Calculated properties

When a hydroxyl's O at interstitial H (charge +1) in amorphous In-Ga-Zn-O (In:Ga:Zn = 3:1:1) is calculated with LAK with a full core hole on r²SCAN geometries (remark: such values missed their lab check; a learned potential made the glass; some sites aren't minima in HSE06; some sites include a lasting rearrangement of the glass), the O K-edge XAS centroid (528–548 eV, 1 eV broadening, calibrated to the measured ZnO peak, averaged over 32 sites) is 539.32 eV, the centre of gravity of the oxygen K-edge X-ray absorption from 528 to 548 eV, with 1 eV broadening and the energy scale set by the measured ZnO peak, smallest of 32 site values is 538.70 eV, the spectral centre of mass of the O K-edge absorption (528 to 548 eV, 1 eV smearing, calibrated using the measured peak of ZnO, maximum among 32 sites) is 539.98 eV, the O K-edge NEXAFS centroid variability between sites (1 SD, n = 32) is 0.28 eV, the site-averaged O K-edge NEXAFS centroid for the 5 atoms with a first coordination shell of 2 In and 1 Zn (528–548 eV window, 1 eV broadening, calibrated to the experimental peak position of ZnO) is 539.36 eV and the center of gravity of the O K-edge absorption from 528 to 548 eV (mean of the 13 sites coordinated to 3 In, 1 eV broadening, energy scale calibrated to the measured ZnO peak) is 539.25 eV. We ran LAK with a full core hole on r²SCAN geometries on the O atom (of those within 4 Å) whose 1s level changes most at an O vacancy (charge +2) in gallium zinc oxide (amorphous, 1 Ga per 5 Zn) (remark: such values missed their lab check; a learned potential made the glass; some sites include a lasting rearrangement of the glass) and found that its site-averaged O K-edge NEXAFS centroid for the 5 atoms with a first coordination shell of 1 Ga and 2 Zn (528–548 eV window, 1 eV broadening, calibrated to the experimental peak position of ZnO) is 538.61 eV, its site-averaged O K-edge NEXAFS centroid for the 12 atoms with a first coordination shell of 1 Ga and 3 Zn (528–548 eV window, 1 eV broadening, calibrated to the experimental peak position of ZnO) is 538.56 eV, its center of gravity of the O K-edge absorption from 528 to 548 eV (mean of the 3 sites coordinated to 3 Zn, 1 eV broadening, energy scale calibrated to the measured ZnO peak) is 538.60 eV, its center of gravity of the O K-edge absorption from 528 to 548 eV (mean of the 7 sites coordinated to 4 Zn, 1 eV broadening, energy scale calibrated to the measured ZnO peak) is 538.58 eV, its avg. O K-edge XAS ΔE_onset (29 sites, ref. same atom without defect) is -0.29 eV and its chemical shift of the O K absorption edge onset relative to the same atom with no defect (bottom of the range over 29 sites) is -1.30 eV. When a random O atom in amorphous In-Ga-Zn-O (In:Ga:Zn = 1:2:1) (pristine) is calculated with r²SCAN with a full core hole (remark: such values missed their lab check; a learned potential made the glass), the O K-edge XAS centroid (528–548 eV, 1 eV broadening, calibrated to the measured ZnO peak, averaged over 64 sites) is 538.61 eV, the centre of gravity of the oxygen K-edge X-ray absorption from 528 to 548 eV, with 1 eV broadening and the energy scale set by the measured ZnO peak, smallest of 64 site values is 538.06 eV, the spectral centre of mass of the O K-edge absorption (528 to 548 eV, 1 eV smearing, calibrated using the measured peak of ZnO, maximum among 64 sites) is 539.14 eV, the O K-edge NEXAFS centroid variability between sites (1 SD, n = 64) is 0.27 eV, the site-averaged O K-edge NEXAFS centroid for the 6 atoms with a first coordination shell of 2 Ga and 1 Zn (528–548 eV window, 1 eV broadening, calibrated to the experimental peak position of ZnO) is 538.78 eV and the center of gravity of the O K-edge absorption from 528 to 548 eV (mean of the 3 sites coordinated to 3 Ga, 1 eV broadening, energy scale calibrated to the measured ZnO peak) is 539.10 eV.